We ran r²SCAN+U on Mg3Ti9O20 (P1) and found that its elastic constant (C44) is 84.2 GPa, its elastic constant (C55) is 85.7 GPa, its elastic constant (C66) is 76.1 GPa, its elastic constant (C14) is 0.0 GPa, its elastic constant (C15) is 0.0 GPa and its elastic constant (C16) is 10.4 GPa. We ran r2SCAN on SrY2Si3O10 (P-1) and found that its elastic constant (C45) is 4.9 GPa, its elastic constant (C46) is -9.7 GPa and its elastic constant (C56) is -1.4 GPa. We ran r2SCAN on Ca2Rh4GaSn3 (P-4m2) and found that its elastic constant (C11) is 132 GPa, its elastic constant (C12) is 80.1 GPa, its elastic constant (C13) is 102 GPa, its elastic constant (C33) is 143 GPa, its elastic constant (C44) is 24.8 GPa and its elastic constant (C66) is 36.2 GPa. We ran r2SCAN on Ti3Ni2Zn3 (P-62m) and found that its elastic constant (C11) is 216 GPa, its elastic constant (C12) is 104 GPa, its elastic constant (C13) is 102 GPa, its elastic constant (C33) is 187 GPa and its elastic constant (C44) is 63.8 GPa. We ran r2SCAN on orthorhombic sodium perchlorate (Cmcm) and found that its elastic constant (C44) is 15.8 GPa, its elastic constant (C55) is 3.4 GPa and its elastic constant (C66) is 16.0 GPa. We ran r2SCAN on BaAu2O4 (I41/a) and found that its elastic constant (C11) is 126 GPa, its elastic constant (C12) is 71.6 GPa, its elastic constant (C13) is 87.7 GPa, its elastic constant (C33) is 240 GPa, its elastic constant (C44) is 38.1 GPa and its elastic constant (C66) is 32.0 GPa. We ran r2SCAN on TaNbRu (P3m1) and found that its elastic constant (C11) is 376 GPa, its elastic constant (C12) is 163 GPa, its elastic constant (C13) is 185 GPa, its elastic constant (C33) is 349 GPa, its elastic constant (C44) is 134 GPa and its elastic constant (C14) is -33.7 GPa. We ran r2SCAN on Zr6CuO (P-1) and found that its elastic constant (C45) is -4.9 GPa, its elastic constant (C46) is 3.5 GPa and its elastic constant (C56) is -5.4 GPa.